First-principles data

compound, space group, case, functional, remark, result
Ga₂AlInAs₃Sb, "Cm, #8", -, DFT-PBEsol, -, ΔE_mix vs. Cmm2 Ga₂Al₂As₃Sb and Cmm2 Ga₂In₂As₃Sb 4.048 meV per atom
SbVS₄, "C2/m, #12", "two-dimensional structure, 2-layer slab", HSE03, -, net magnetization 0.3 Bohr magnetons per atom
Bi₇SbP₆Se₂, "Cm, #8", -, DFT-r2SCAN, -, V/N 27 A^3/atom
Hf₂TiSe₆, -, "neutral Ti-site vacancy in a sheet, simulation box of 36 atoms", HISS, -, computed maximum bandgap in the neighbourhood of the Fermi energy 1.143 eV
LaHfRh2, P4/mmm, -, PET-MAD-S 1.6 (machine-learned potential), without LO-TO splitting, highest optical phonon frequency at Γ 168 1/cm
Au₄Cu, "I4/mmm, #139", "neutral Au-site vacancy (next to 12 Au), simulation box of 25 atoms", DFT-r2SCAN, -, "near-Fermi-level density of states (DOS, window half-width ≈ 0.4 eV) 0.260 states/eV per atom"
Y₃AuZn₂, "P3̄m1, #164", "(112̄0)-oriented surface, film thickness 7.5 Å", DFT-PBEsol, -, WF 3.6 eV
Al₄N₃P, "P3m1, #156", "neutral Al-site vacancy (site 3 of 4), simulation box of 32 atoms", DFT-PBEsol, -, "near-Fermi-level density of states (DOS, window half-width ≈ 0.4 eV) 0.182 states/eV per atom"
PtCuAl₆, "Pmmm, #47", "Si substitutional on Al (site 1 of 3), on 1 of 24 sublattice sites", DFT-r2SCAN, -, "near-Fermi-level density of states (DOS, window half-width ≈ 0.4 eV) 0.319 states/eV per atom"
VMo₂TaS₈, "Pmm2, #25", "Cr substitutional on Mo (site 2 of 2), on 1 of 4 sublattice sites", r2SCAN+D3(BJ), "doubtful: the cells may be in different spin or electronic states, so their differences needn't come from the stated change", "near-Fermi-level density of states (DOS, window half-width ≈ 0.4 eV) 0.359 states/eV per atom"
MgSc₂MnO₆, "R3̄, #148", "(112̄0)-oriented surface, film thickness 7.9 Å", r2SCAN+rVV10, -, conduction band minimum below the vacuum level 4.4 eV
PtSeTe, "P3̄m1, #164", "neutral Te antisite on the Pt site (next to 3 Se and 3 Te), simulation box of 36 atoms", rVV10, -, "near-Fermi-level density of states (DOS, window half-width ≈ 0.4 eV) 0.384 states/eV per atom"
PtPd₉Bi₂, "P4/mmm, #123", "neutral Pd-site vacancy (site 3 of 4), simulation box of 24 atoms", DFT-PBEsol, -, "near-Fermi-level density of states (DOS, window half-width ≈ 0.4 eV) 0.974 states/eV per atom"
Rh₂CuSi, "Fm3̄m, #225", "Zn substitutional on Cu, on 1 of 8 sublattice sites", optB86b-vdW, doubtful: it includes the strain energy of another functional's geometry, substitution energy E_sub -0.6 eV
YRe₄Si₂, "P4₂/mnm, #136", "(0 0 1)-oriented surface, film thickness 8.2 Å", HSE12s, -, computed band gap 0.0 eV
NbCo₂Cu, "Fm3̄m, #225", "(1 1 0)-oriented surface, film thickness 4.1 Å", DFT-PBEsol, -, "near-Fermi-level density of states (DOS, window half-width ≈ 0.2 eV) 1.059 states/eV per atom"